First-principles data

monoclinic La2Au2Al3 (C2/m) | r2SCAN | La 5d orbital occupancy per atom 2.3 | EF-referenced center of mass of the occupied La 5d partial DOS -2.15 eV | La 4f orbital occupancy per atom 0.2 | EF-referenced center of mass of the occupied La 4f partial DOS -1.77 eV | Au 5d orbital occupancy per atom 9.5 | EF-referenced center of mass of the occupied Au 5d partial DOS -5.20 eV
hexagonal ScHfB4 (P6/mmm) | r2SCAN | B–B nearest-neighbor distance 1.81 angstrom | NN Hf–B separation 2.51 angstrom | NN Sc–B separation 2.53 angstrom
orthorhombic AgVO3·H2O (Pnma) | r²SCAN+rVV10 | calculated derivative of the smallest direct gap with respect to ln V 0.31 eV | modulus of hydrostatic compression 22.0 GPa
monoclinic Pa8HfS17 (C2/m) | r2SCAN | formation energy -1.9 eV/atom
hexagonal Ta4InAlC2 (P-6m2) | r2SCAN | average partial charge on tantalum by Bader partitioning 1.14 e | average partial charge on indium by Bader partitioning -0.44 e | average partial charge on aluminum by Bader partitioning -0.13 e | average partial charge on carbon by Bader partitioning -2.00 e
Ti2RhIr5 (Amm2) | r2SCAN | Ir–Ir nearest-neighbor distance 2.70 angstrom | NN Rh–Ir separation 2.70 angstrom | NN Ti–Ir separation 2.71 angstrom | NN Ti–Rh separation 2.71 angstrom
orthorhombic CdIn2Cl4 (Pbam) | r²SCAN+rVV10 | ΔE_hull 10 meV atom⁻¹ | cohesive energy of the solid 2.88 eV/atom | density ρ 4.16 g/cm3
Ta2O5 (Pbam) | r²SCAN+SOC | SOC-induced valence-band spin splitting 0.00 meV | spin-splitting coefficient αVB 0.00 eV Å | conduction-electron spin splitting 0.00 meV | conduction-band spin-splitting constant α 0.00 eV Å